{"compound": "monolayer MgBr2 on monolayer HfSe2 in antiparallel AbC BaC stacking", "system": "stacking written from the bottom layer up, anion sites capitalized, lattice mismatch fully accommodated by strain", "method": "LDA", "remark": "not checked against measurements", "valence band edge referenced to the upper vacuum level [eV]": -5.557, "conduction-band minimum (CBM) measured from the upper-surface vacuum level [eV]": -5.169}
{"compound": "transition state of the gas-phase abstraction Ru(dmbd)(CO)3 + Br → Ru(CH3C(CH2)C(CH2)CH2)(CO)3 + HBr", "system": "doublet path; dmbd: 2,3-dimethylbutadiene", "method": "ωB97X-D3(BJ)", "magnitude of ν_imag [1/cm]": 604, "sum of Hirshfeld atomic charges Σq over the fragment from reactant 1 [e]": 0.19, "net unpaired spin population on the atoms from the first reactant": 0.73}
{"compound": "ZrO2 + 6.25 at.% Ag (cation basis), orthorhombic Pbca, antipolar, with 4.69% of O sites empty to balance the dopant charge", "system": "unstressed, disorder represented by a single Zr30Ag2O61 quasirandom cell", "method": "r2SCAN+rVV10", "remark": "not checked against measurements", "E − E_mono [meV per formula unit]": 18.1}
{"compound": "ZrHfO4", "space_group": "Pc", "system": "(La_Zr + H_i) complex, polar orthorhombic phase, Hf and Zr in alternate (001) planes, charge -1, spin 1/2, about C1 symmetry, nucleus: La with 8 O at 2.21 to 2.93 Å and 1 H at 2.94 Å, part of the defect, 4.03 Å from the atom with the most spin", "method": "r2SCAN on HSE06 geometries", "remark": "this charge is never the stable one", "net unpaired spin inside the atomic Voronoi polyhedron [electrons]": 0.002}
{"compound": "excess Ir atom in non-crystalline MgSiO3", "system": "averaged over cells with only the lowest-energy site of each counted", "method": "r2SCAN", "remark": "not checked against measurements; a learned potential made the glass", "(1+/3+) transition level above the valence band [eV]": 1.21, "(0/1+) donor level above the valence band [eV]": 2.00, "(1-/0) acceptor level above the valence band [eV]": 2.74}
{"compound": "(2,4-dimethylpentadienyl)(ethylcyclopentadienyl)ruthenium adsorbed on bare Mo(110)", "system": "undissociated, 0.89 molecules/nm²", "method": "r2SCAN+rVV10", "remark": "partly dissociated, with a bond stretched by over 18%", "maximum change in Ru–C bond length upon adsorption [angstrom]": 2.348, "largest change in C-C bond length on adsorption [angstrom]": 0.086, "maximum change in C–H bond length upon adsorption [angstrom]": 0.051}
{"compound": "SiH(ads) → H(ads) + Si(ads) on Ru(0001) at 11.8 nm⁻² F precoverage", "system": "slab cell with a surface area of 1.02 nm²", "method": "RPBE//rev-vdW-DF2", "remark": "only an estimate, as no saddle converged", "activation energy of the reverse reaction from the separately adsorbed products [eV]": 0.84}
{"compound": "oxygen interstitial near the heterointerface of an amorphous ZrO2 film on amorphous SiO2", "system": "a-ZrO2, 0.4 Å from interface 1, bonding 1 O + 1 Zr (charge +2) / 1 Si + 1 Zr (charge -2)", "method": "r2SCAN", "remark": "one site in one model; shallow levels aren't counted; includes a wider rearrangement of the stack", "stable charge state q at EF = EV (amorphous ZrO2) [e]": 1, "stable charge q with the Fermi energy at the amorphous ZrO2 conduction-band edge [e]": -2}
{"compound": "excess La atom in non-crystalline Mo2C", "system": "seeded in the largest open-volume sites and relaxed, site-averaged", "method": "r2SCAN", "remark": "a learned potential made the glass", "electrons lost by La at the lowest-barrier hop's transition state (Bader analysis) [e]": 1.00, "La Bader volume in the transition state for the lowest-barrier migration hop [Å3]": 19.2, "local moment on the La atom at the top of the lowest migration barrier [Bohr magnetons]": 0, "La nearest-neighbor distance in the transition state of the easiest hop [angstrom]": 2.55}
{"compound": "BN", "space_group": "F-43m", "system": "C on B's site next to interstitial H, charge -2, atom: C with 1 H at 1.03 Å, 2 N at 1.47 Å and 1 B at 1.59 Å, part of the defect", "method": "r2SCAN", "net Bader charge on C in the ground state [e]": -0.03}
{"compound": "adsorbate-free Co (0001) facet", "system": "surface Co atom (bonded to 9 Co, and to I of the adsorbate; 0.1 Å above the adsorbate-free surface's top heavy atom; one of 4 alike) beside intact adsorbed SiH2I2, surface coverage 1.19 nm⁻²", "method": "PBEsol ΔSCF on r2SCAN+rVV10 geometries", "remark": "its lab check passed, but had no case like this; at best metastable, as a reacted form is lower; about the mean of a spin-split line", "XPS chemical shift of Co 2p3/2 from the substrate component [eV]": -0.19}
{"compound": "elementary step PF2* → PF* + F* at the Al/Ru-terminated (110) surface of RuAl", "method": "RPBE//rev-vdW-DF2", "intrinsic activation energy of the surface step, from the adsorbed reactant [eV]": 0.35}
{"compound": "α-cristobalite SiO2(101) with 4.9 single silanols per nm²", "system": "band of the O-H stretch of weakly hydrogen-bonded OH bonded to Si (the lower in wavenumber of 2 such; one mode per cell) at the reacting site after the step O-MoOCl3* + H → O-MoOCl2* + HCl (earlier: MoOCl4 binds at O-H and loses Cl as HCl), 1.6 nm² cell", "method": "rev-vdW-DF2", "remark": "such values missed their lab check in r2SCAN+rVV10; the product may have lower forms", "harmonic normal-mode frequency [1/cm]": 3515}
{"compound": "a-Ga2O3", "system": "O atom (of a hydroxyl; neighbours Ga at 1.89 Å (which has 4 O), Ga at 2.05 Å (5 O); H at 0.985 Å; 0.99 Å from the defect) at interstitial H (charge -1; as a hydroxyl; nearest metals Ga at 2.3 Å, Ga at 2.3 Å, Ga at 2.4 Å, Ga at 2.5 Å and Ga at 2.9 Å)", "method": "r2SCAN", "remark": "not checked against measurements; a learned potential made the glass; metals trap two of the electrons; includes a lasting rearrangement of the glass; without the cell's charged background, about 0.2 eV higher per unit of positive charge; with the core hole its sign may differ", "initial-state chemical shift of the O 1s binding energy from its mean in the defect-free film [eV]": 0.53, "initial-state contribution to the O 1s binding energy shift, referenced to the same atom with no defect present [eV]": 1.15}
{"compound": "elementary step Mo(NH2)(HI)I3* → Mo(NH2)I3* + HI* on the Mo/N termination of β-Mo2N(001)", "method": "r2SCAN+rVV10//rev-vdW-DF2", "remark": "this method puts whole depositions too far uphill; the program warned about an electronic state; close to its periodic image, so may depend on the cell's size", "ΔEr (each adsorbed species calculated separately) [eV]": -0.53}
{"compound": "a single W adatom on Au(111) under 3% of biaxial compression", "method": "transition-state theory on r2SCAN+rVV10", "remark": "not checked against measurements; a lower site may have been missed; the adatom is metastable, as it's lower once it enters or rearranges the surface; the prefactor is assumed, and may be tenfold off", "atomic exchange rate per path, adatom with surface atom, at 25 °C [s⁻¹]": 4.8e+06, "atomic exchange rate per path, adatom with surface atom, at 100 °C [s⁻¹]": 6.3e+07, "atomic exchange rate per path, adatom with surface atom, at 250 °C [s⁻¹]": 1.2e+09, "atomic exchange rate per path, adatom with surface atom, at 400 °C [s⁻¹]": 6.1e+09}